Calculations on K4SiCN4 (C2/m) with PBEsol+D3(BJ) (remark: doubtful: the cell and its end members may not have kept one structure) yield a K2CN2–K2SiN2 mixing energy (C2/m endmembers as reference) of 28.58 meV per atom.